| formula | space group | method | theoretical band gap [eV] |
|---|---|---|---|
| AgSc23Se24S24 | P1 | HSE06 | 0.4 |
| GeO4Ti | I-4m2 | HSE06 | 4.0 |